Calculated properties

Within PBEsol on HSE06 geometries, the (Zr_Al + O_N) complex in wurtzite AlN (P63mc) (charge +1, spin 1/2, about Cs symmetry, nucleus: Al with 4 N at 1.86 to 1.90 Å, 3.19 Å from the atom with the most spin, mean of 2 alike) is found to have a quadrupole coupling eQVzz/h of ²⁷Al of -2.75 MHz and a net spin on the atom (in its Voronoi cell) of 0.007 electrons.
The (Si_Al + C_Al) complex in α-Al2O3 (R-3c) (charge -1, spin 1/2, about C1 symmetry, nucleus: Al with 6 O at 1.83 to 2.10 Å, 3.13 Å from the atom with the most spin) was studied in r²SCAN on HSE06 geometries, where its quadrupole coupling eQVzz/h of ²⁷Al equals 4.82 MHz and its net spin on the atom (in its Voronoi cell) equals 0.005 electrons.